Within PET-OMat-S (machine-learned potential), Bi<sub>2</sub>Te<sub>2</sub>Se [P2<sub>1</sub>/m] is found to have a V/N of 34.2 Å3/atom.